Relaxed structures from a DFT study of the Ga vacancy at the As core of the Frank partial of vacancy type in GaAs (F-43m)

They can include metastable forms and reference structures, such as a clean host or a free molecule. Learned potentials proposed many of the starting structures, and made any amorphous part.

The defect in the dipole's cell (As308Ga307, charge -2, net moment 1 μB), relaxed in r2SCAN:
615
Lattice="21.3215 -21.2769 -1.8854 20.0624 21.2769 1.9412 0 0 16.0337" pbc="T T T"
Ga 10.369 -3.422 -0.083
Ga 26.296 -11.048 0.04
As 26.295 -8.587 0.039
Ga 28.541 -7.614 0.015
As 33.078 -7.485 0.045
Ga 14.813 -7.357 0.049
Ga 7.902 -6.573 0.023
As 28.514 -5.205 0.026
Ga 24.01 -4.545 0.045
As 7.995 -4.097 -0.004
Ga 30.56 -3.883 0.04
Ga 3.363 -2.958 0.012
As 24.104 -2.111 0.041
Ga 29.546 -1.7 0.032
Ga 26.365 -1.223 0.023
As 3.506 -0.474 0.02
As 37.711 -0.361 0.04
As 19.105 -18.347 0.082
Ga 21.494 -17.585 0.083
As 21.583 -15.121 0.066
Ga 23.945 -14.344 0.058
Ga 16.945 -14.1 0.069
As 23.973 -11.879 0.051
As 17.002 -11.637 0.061
Ga 19.348 -10.949 0.06
Ga 12.43 -10.383 0.065
As 19.381 -8.5 0.058
As 12.448 -7.932 0.072
Ga 21.703 -7.756 0.054
Ga 35.273 -6.282 0.058
As 21.711 -5.311 0.054
As 14.83 -4.934 0.052
Ga 17.173 -4.318 0.058
As 35.283 -3.748 0.052
Ga 37.639 -2.86 0.051
As 17.22 -1.904 0.094
Ga 19.531 -1.179 0.065
Ga 14.867 2.078 0.288
As 12.548 1.645 1.229
As 13.659 -1.572 1.853
As 11.883 3.936 1.898
As 9.575 9.93 1.919
Ga 11.687 11.288 1.943
As 21.048 17.558 1.947
As 27.484 -11.792 2.048
Ga 29.705 -10.627 2.019
As 29.763 -8.159 2.033
Ga 25.156 -7.769 2.045
As 8.979 -7.534 2.032
Ga 11.327 -6.898 2.036
Ga 31.896 -6.795 2.045
As 25.156 -5.317 2.045
As 11.363 -4.418 2.022
Ga 27.414 -4.386 2.031
As 31.893 -4.28 2.044
As 4.529 -3.822 2.01
Ga 6.928 -3.132 1.996
Ga 34.056 -2.943 2.047
As 27.732 -1.954 2.031
Ga 22.991 -1.25 2.047
As 7.219 -0.624 1.967
As 34.066 -0.308 2.035
Ga 4.846 0.317 1.989
Ga 38.955 0.449 2.041
Ga 31.876 0.995 2.026
As 22.99 1.178 2.041
Ga 25.295 1.955 2.03
As 4.974 2.817 1.986
As 32.155 3.479 2.015
Ga 7.384 3.62 1.984
Ga 34.54 4.034 2.016
As 25.302 4.363 2.02
As 18.539 4.519 2.041
Ga 27.645 4.934 2.015
Ga 14.008 5.188 2.025
Ga 20.822 5.302 2.024
As 7.37 6.173 1.96
As 34.649 6.521 2.004
Ga 9.583 7.42 1.998
As 27.723 7.368 1.999
As 14.001 7.598 1.976
As 20.844 7.744 1.993
Ga 30.101 7.877 1.999
Ga 16.259 8.531 1.973
Ga 23.157 8.49 1.993
As 30.125 10.333 1.987
As 23.197 10.936 1.977
As 16.285 10.987 1.959
Ga 25.538 11.633 1.98
Ga 18.589 11.843 1.966
As 25.593 14.085 1.964
As 18.63 14.305 1.954
Ga 20.972 15.096 1.959
As 22.682 -18.41 2.089
Ga 17.937 -17.493 2.085
As 25.117 -15.15 2.066
As 18.061 -15.014 2.072
Ga 20.424 -14.28 2.071
Ga 27.466 -14.302 2.053
As 20.482 -11.817 2.063
As 13.547 -11.328 2.057
Ga 22.82 -11.049 2.057
Ga 15.9 -10.709 2.062
As 22.846 -8.59 2.054
As 15.925 -8.262 2.057
Ga 18.27 -7.617 2.061
As 18.294 -5.184 2.061
Ga 20.605 -4.455 2.058
Ga 13.769 -3.95 2.054
As 20.687 -2.019 2.055
Ga 16.026 -1.109 2.106
As 16.272 1.289 2.107
Ga 18.519 2.088 2.064
As 12.788 1.466 3.678
As 10.85 6.635 3.904
As 15.144 14.226 3.95
As 17.504 17.588 3.943
Ga 19.874 18.393 3.946
As 19.972 20.871 3.933
Ga 12.439 -10.37 4.043
As 12.453 -7.917 4.017
Ga 28.522 -7.584 4.036
Ga 7.867 -6.617 4.035
As 28.502 -5.183 4.043
As 7.916 -4.149 4.03
Ga 30.558 -3.88 4.046
Ga 3.37 -2.953 4.006
Ga 29.544 -1.698 4.013
Ga 26.371 -1.228 4.045
As 3.517 -0.47 3.972
As 37.71 -0.358 4.043
Ga 1.174 0.393 3.977
As 30.535 0.502 4.035
Ga 35.36 0.514 4.03
As 26.4 1.153 4.044
Ga 21.868 2.017 4.049
As 8.564 2.665 4.006
As 35.615 3.047 4.024
Ga 3.757 3.648 3.977
As 28.736 4.122 4.038
As 21.919 4.453 4.034
Ga 31.123 4.486 4.031
Ga 24.222 5.199 4.039
Ga 17.407 5.338 4.036
As 31.209 6.945 4.008
Ga 33.573 7.49 4.009
As 24.273 7.63 3.997
As 17.422 7.772 3.987
Ga 12.745 8.183 3.97
Ga 26.612 8.292 3.98
Ga 19.718 8.581 3.994
As 12.879 10.651 3.953
As 26.649 10.727 3.976
As 19.745 11.031 3.974
Ga 29.024 11.282 3.985
Ga 15.103 11.735 3.963
Ga 22.072 11.8 3.977
As 22.127 14.257 3.963
Ga 24.484 14.984 3.967
Ga 17.459 15.115 3.955
As 19.106 -18.347 4.092
Ga 21.495 -17.587 4.094
As 21.579 -15.122 4.078
Ga 23.938 -14.346 4.072
Ga 16.943 -14.105 4.073
As 23.967 -11.879 4.063
As 17.002 -11.642 4.063
Ga 19.349 -10.951 4.066
Ga 26.285 -11.042 4.05
As 26.288 -8.58 4.053
As 19.384 -8.503 4.062
Ga 21.707 -7.757 4.059
As 33.074 -7.463 4.056
Ga 14.819 -7.349 4.06
Ga 35.274 -6.272 4.061
As 21.716 -5.312 4.058
As 14.85 -4.918 4.056
Ga 24.016 -4.546 4.051
Ga 17.199 -4.325 4.077
As 35.282 -3.741 4.05
Ga 10.29 -3.624 4.127
Ga 37.639 -2.856 4.057
As 24.108 -2.112 4.053
As 17.267 -1.912 4.065
Ga 19.569 -1.172 4.058
Ga 12.819 -0.896 4.068
Ga 8.305 0.133 4.098
As 19.577 1.259 4.09
Ga 15.107 2.093 4.064
Ga 11.013 3.337 4.139
As 15.15 4.494 4.05
As 10.408 -1.217 4.773
Ga 28.614 1.831 4.796
Ga 9.569 7.465 5.77
As 7.365 6.194 5.925
As 9.557 9.97 5.9
Ga 11.676 11.317 5.938
As 21.053 17.56 5.949
Ga 29.693 -10.617 6.008
As 29.762 -8.149 6.039
As 8.977 -7.565 6.04
As 11.422 -4.658 6.047
As 4.483 -3.841 6.021
Ga 6.856 -3.151 6.028
As 27.75 -1.948 6.049
As 6.95 -0.619 6.029
As 34.127 -0.336 6.044
Ga 4.687 0.347 6
Ga 38.962 0.449 6.047
Ga 31.935 0.875 6.035
Ga 25.227 1.915 6.041
As 4.962 2.832 5.981
As 32.152 3.416 6.023
Ga 7.391 3.643 5.99
Ga 34.525 4.025 6.026
As 25.345 4.346 6.025
Ga 27.672 5.07 6.019
Ga 20.802 5.29 6.035
As 34.647 6.513 6.016
As 13.995 7.528 5.958
As 27.71 7.468 6.004
As 20.852 7.734 5.994
Ga 30.106 7.898 6.005
Ga 16.242 8.507 5.99
Ga 23.162 8.485 5.998
As 30.135 10.351 5.992
As 23.189 10.926 5.983
As 16.282 10.972 5.969
Ga 25.533 11.596 5.986
Ga 18.587 11.838 5.975
As 25.569 14.048 5.975
As 18.63 14.303 5.961
Ga 20.973 15.097 5.963
As 22.69 -18.408 6.102
Ga 17.933 -17.492 6.092
As 25.131 -15.146 6.077
As 18.057 -15.012 6.08
Ga 20.418 -14.279 6.079
Ga 27.49 -14.306 6.052
As 20.479 -11.815 6.072
As 27.482 -11.794 6.055
As 13.537 -11.309 6.061
Ga 22.815 -11.045 6.066
Ga 15.9 -10.724 6.066
As 22.844 -8.586 6.065
As 15.929 -8.283 6.056
Ga 25.154 -7.762 6.058
Ga 18.274 -7.632 6.07
Ga 11.365 -7.081 6.053
Ga 31.892 -6.777 6.054
As 25.156 -5.311 6.058
As 18.305 -5.201 6.074
Ga 20.614 -4.464 6.067
Ga 27.413 -4.377 6.053
As 31.888 -4.262 6.056
Ga 13.774 -4.049 6.085
Ga 34.071 -2.954 6.056
As 20.677 -2.03 6.069
As 13.889 -1.624 6.129
Ga 22.983 -1.262 6.06
Ga 16.228 -1.06 6.089
As 22.952 1.167 6.054
Ga 18.423 2.098 6.09
As 18.505 4.528 6.057
Ga 13.905 5.085 6.054
As 16.112 1.345 6.156
As 12.068 3.5 6.322
As 10.396 -1.189 7.3
Ga 28.614 1.835 7.271
Ga 8.347 0.222 7.919
As 10.656 6.936 7.858
As 12.871 10.66 7.946
As 17.507 17.595 7.95
As 19.997 20.877 7.938
Ga 7.871 -6.631 8.039
As 7.925 -4.164 8.017
Ga 10.294 -3.615 7.95
Ga 3.36 -2.954 8.025
Ga 26.37 -1.224 8.046
As 3.501 -0.469 8.025
Ga 1.165 0.396 8.014
As 30.534 0.504 8.035
As 26.403 1.157 8.038
As 8.596 2.843 8.011
As 35.614 3.045 8.031
Ga 3.772 3.653 7.987
As 28.736 4.131 8.006
As 21.923 4.448 8.033
Ga 31.124 4.488 8.011
Ga 24.224 5.194 8.01
As 31.209 6.946 8.008
Ga 33.57 7.503 8.013
As 24.267 7.624 8.008
As 17.448 7.77 7.986
Ga 12.819 8.192 7.951
Ga 26.606 8.28 8.026
Ga 19.738 8.578 7.993
As 26.638 10.712 8.002
As 19.749 11.028 7.98
Ga 29.011 11.259 7.996
Ga 15.105 11.746 7.964
Ga 22.072 11.794 7.985
As 15.143 14.237 7.955
As 22.116 14.249 7.972
Ga 24.467 14.967 7.972
Ga 17.463 15.121 7.961
Ga 19.883 18.399 7.952
As 19.1 -18.346 8.098
Ga 21.488 -17.583 8.097
As 21.577 -15.12 8.084
Ga 23.935 -14.34 8.075
Ga 16.945 -14.102 8.085
As 23.965 -11.875 8.071
As 17.003 -11.639 8.075
Ga 19.35 -10.952 8.078
Ga 26.283 -11.038 8.058
Ga 12.43 -10.399 8.079
As 26.289 -8.578 8.062
As 19.385 -8.504 8.076
As 12.451 -7.949 8.085
Ga 21.707 -7.758 8.072
Ga 28.53 -7.594 8.053
As 33.072 -7.457 8.062
Ga 14.825 -7.406 8.065
Ga 35.276 -6.27 8.073
As 21.718 -5.312 8.073
As 28.506 -5.19 8.059
As 14.865 -4.984 8.069
Ga 24.017 -4.545 8.066
Ga 17.205 -4.341 8.081
Ga 30.558 -3.879 8.066
As 35.282 -3.74 8.068
Ga 37.641 -2.856 8.067
As 24.108 -2.11 8.066
As 17.27 -1.926 8.11
Ga 29.545 -1.696 8.053
Ga 19.576 -1.183 8.089
Ga 12.725 -0.624 8.062
As 37.711 -0.359 8.055
Ga 35.361 0.512 8.055
As 19.588 1.248 8.068
Ga 21.876 2.013 8.063
Ga 10.73 4.442 8.12
As 15.119 4.503 8.095
Ga 17.388 5.337 8.071
Ga 14.989 2.097 8.228
As 12.624 1.71 8.805
Ga 9.469 7.582 9.846
As 9.525 10.043 9.925
Ga 11.686 11.327 9.943
As 4.508 -3.834 10.028
Ga 6.901 -3.163 10.02
As 7.163 -0.649 9.986
Ga 4.812 0.317 10.005
Ga 31.876 0.996 10.043
As 4.967 2.819 10.006
As 32.155 3.48 10.032
Ga 7.382 3.608 10.005
Ga 34.54 4.034 10.033
As 25.303 4.361 10.034
Ga 27.646 4.931 10.031
Ga 20.825 5.297 10.038
As 7.354 6.189 9.96
As 34.649 6.521 10.02
As 27.72 7.365 10.016
As 14.089 7.647 9.951
As 20.844 7.737 10.01
Ga 30.099 7.871 10.015
Ga 23.155 8.48 10.011
Ga 16.332 8.571 9.983
As 30.123 10.326 10.003
As 23.186 10.924 9.994
As 16.306 11.016 9.971
Ga 25.526 11.61 9.996
Ga 18.609 11.858 9.981
As 25.566 14.056 9.98
As 18.638 14.317 9.969
Ga 20.978 15.102 9.974
As 21.048 17.563 9.963
As 22.671 -18.411 10.104
Ga 17.935 -17.493 10.103
As 25.113 -15.15 10.08
As 18.06 -15.014 10.091
Ga 20.423 -14.281 10.091
Ga 27.457 -14.292 10.056
As 20.48 -11.818 10.084
As 27.472 -11.787 10.067
As 13.546 -11.333 10.076
Ga 22.817 -11.048 10.079
Ga 15.903 -10.725 10.082
Ga 29.687 -10.622 10.064
As 22.845 -8.59 10.076
As 15.93 -8.281 10.082
As 29.76 -8.157 10.069
Ga 25.154 -7.768 10.07
As 8.962 -7.562 10.052
Ga 18.275 -7.629 10.082
Ga 11.316 -6.961 10.059
Ga 31.896 -6.793 10.072
As 25.156 -5.316 10.07
As 18.305 -5.194 10.089
As 11.333 -4.485 10.055
Ga 20.615 -4.459 10.08
Ga 27.413 -4.382 10.066
As 31.892 -4.279 10.068
Ga 13.744 -4.126 10.065
Ga 34.057 -2.942 10.067
As 20.687 -2.023 10.094
As 27.732 -1.951 10.062
As 13.729 -1.733 10.051
Ga 22.992 -1.252 10.075
Ga 16.099 -1.096 10.095
As 34.067 -0.308 10.053
Ga 38.952 0.45 10.057
As 22.991 1.176 10.073
As 16.263 1.297 10.12
Ga 25.296 1.954 10.054
Ga 18.524 2.081 10.087
As 18.542 4.512 10.051
Ga 13.998 5.248 10.118
As 11.568 4.757 10.514
As 12.74 1.459 11.299
As 10.843 6.868 11.713
Ga 12.891 8.259 11.937
As 19.97 20.873 11.947
As 12.448 -7.931 12.049
As 7.904 -4.163 12.048
Ga 3.361 -2.96 12.028
Ga 29.546 -1.7 12.035
As 3.501 -0.478 11.99
Ga 1.164 0.391 11.995
Ga 35.36 0.513 12.048
Ga 15.014 2.079 12.047
As 8.551 2.607 12.019
As 35.614 3.047 12.042
Ga 3.741 3.647 11.99
As 21.921 4.445 12.046
Ga 31.122 4.484 12.049
As 31.207 6.942 12.026
Ga 33.572 7.486 12.028
As 24.266 7.622 12.017
As 17.432 7.763 12.007
Ga 26.605 8.28 12
Ga 19.725 8.574 12.016
As 12.89 10.697 11.953
As 26.639 10.713 11.995
As 19.744 11.025 11.992
Ga 29.014 11.258 12.004
Ga 15.128 11.755 11.977
Ga 22.069 11.793 11.996
As 15.149 14.238 11.965
As 22.119 14.25 11.981
Ga 24.474 14.971 11.986
Ga 17.466 15.121 11.972
As 17.504 17.592 11.96
Ga 19.875 18.395 11.963
As 19.104 -18.348 12.11
Ga 21.493 -17.588 12.113
As 21.582 -15.124 12.098
Ga 23.943 -14.348 12.094
Ga 16.943 -14.108 12.093
As 23.966 -11.881 12.084
As 17.001 -11.645 12.088
Ga 19.348 -10.954 12.087
Ga 26.285 -11.046 12.078
Ga 12.435 -10.381 12.065
As 26.289 -8.584 12.075
As 19.383 -8.505 12.087
Ga 21.705 -7.759 12.08
Ga 28.527 -7.595 12.076
As 33.078 -7.482 12.073
Ga 14.817 -7.378 12.087
Ga 7.859 -6.63 12.055
Ga 35.276 -6.278 12.081
As 21.715 -5.315 12.084
As 28.507 -5.192 12.073
As 14.846 -4.95 12.088
Ga 24.013 -4.547 12.074
Ga 17.188 -4.328 12.089
Ga 30.56 -3.882 12.073
As 35.283 -3.745 12.068
Ga 37.639 -2.858 12.076
As 24.105 -2.113 12.079
As 17.216 -1.912 12.11
Ga 19.533 -1.177 12.087
Ga 26.366 -1.227 12.069
Ga 12.696 -0.825 12.108
As 37.71 -0.359 12.061
Ga 8.245 0.101 12.103
As 30.536 0.5 12.053
As 26.4 1.154 12.067
As 19.544 1.254 12.126
Ga 21.845 2.01 12.076
As 28.735 4.12 12.056
As 15.171 4.477 12.073
Ga 24.222 5.19 12.054
Ga 17.427 5.326 12.051
Ga 10.278 -3.647 12.162
Ga 11.044 3.052 12.169
As 10.325 -1.227 12.753
Ga 28.616 1.829 12.815
As 7.337 6.139 13.919
Ga 9.552 7.318 13.857
As 9.599 9.867 13.877
Ga 29.745 -10.717 14.034
As 29.788 -8.222 14.049
As 4.482 -3.846 14.04
Ga 4.676 0.329 14.019
As 4.934 2.814 13.988
As 32.152 3.415 14.041
Ga 7.354 3.586 13.99
Ga 34.525 4.024 14.045
As 25.342 4.344 14.044
Ga 27.669 5.065 14.038
Ga 20.81 5.277 14.048
As 34.646 6.512 14.035
As 13.985 7.49 13.964
As 27.707 7.463 14.024
As 20.842 7.723 14.021
Ga 30.103 7.892 14.024
Ga 16.237 8.488 14.005
Ga 23.154 8.477 14.02
As 30.13 10.344 14.013
As 23.182 10.919 14.003
As 16.277 10.958 13.986
Ga 11.691 11.291 13.963
Ga 25.527 11.588 14.005
Ga 18.583 11.83 13.993
As 25.561 14.039 13.993
As 18.626 14.296 13.979
Ga 20.969 15.091 13.983
As 21.046 17.554 13.968
As 22.69 -18.411 14.119
Ga 17.934 -17.493 14.111
As 25.144 -15.153 14.093
As 18.058 -15.014 14.1
Ga 20.42 -14.281 14.098
Ga 27.513 -14.322 14.085
As 20.479 -11.817 14.092
As 27.497 -11.815 14.068
As 13.535 -11.309 14.084
Ga 22.815 -11.047 14.087
Ga 15.897 -10.722 14.089
As 22.843 -8.588 14.084
As 15.924 -8.281 14.089
Ga 25.152 -7.765 14.077
As 8.973 -7.562 14.061
Ga 18.267 -7.625 14.088
Ga 11.355 -7.067 14.08
Ga 31.897 -6.805 14.074
As 25.155 -5.313 14.077
As 18.29 -5.194 14.094
As 11.412 -4.65 14.082
Ga 20.6 -4.462 14.085
Ga 27.411 -4.376 14.071
As 31.896 -4.284 14.073
Ga 13.747 -3.992 14.078
Ga 6.855 -3.15 14.052
Ga 34.073 -2.962 14.074
As 20.656 -2.029 14.09
As 27.749 -1.947 14.067
Ga 22.965 -1.262 14.077
Ga 16.076 -1.078 14.131
As 6.934 -0.634 14.055
As 34.127 -0.341 14.061
Ga 38.962 0.447 14.067
Ga 31.936 0.873 14.053
As 22.944 1.166 14.072
Ga 25.221 1.915 14.059
Ga 18.326 2.078 14.11
As 18.52 4.506 14.063
Ga 13.89 5.032 14.054
As 13.712 -1.579 14.202
As 15.981 1.333 14.185
As 12.131 3.347 14.28
As 10.652 -0.996 15.233
Ga 28.616 1.832 15.288
Ga 8.456 0.15 15.89
Ga 10.642 4.304 15.883
As 10.67 6.809 15.924
Ga 1.17 0.392 16.037
As 8.548 2.805 15.997
As 35.615 3.043 16.049
Ga 3.771 3.646 16.007
As 28.735 4.128 16.025
Ga 31.123 4.487 16.029
Ga 24.221 5.192 16.03
As 31.208 6.946 16.027
Ga 33.569 7.504 16.032
As 24.265 7.623 16.027
As 17.419 7.752 16.014
Ga 12.812 8.136 15.968
Ga 26.604 8.28 16.044
Ga 19.713 8.569 16.016
As 12.867 10.619 15.97
As 26.637 10.713 16.021
As 19.74 11.019 16
Ga 29.008 11.262 16.016
Ga 15.096 11.727 15.983
Ga 22.065 11.789 16.005
As 15.14 14.222 15.974
As 22.113 14.244 15.991
Ga 24.464 14.965 15.993
Ga 17.458 15.113 15.98
As 17.505 17.589 15.968
Ga 19.88 18.395 15.972
As 19.996 20.874 15.959
As 30.535 0.501 16.051
Ga 35.361 0.511 16.072
As 26.403 1.157 16.051
As 19.557 1.252 16.069
Ga 21.852 2.012 16.071
As 21.92 4.447 16.055
As 15.157 4.471 16.067
Ga 17.412 5.314 16.068
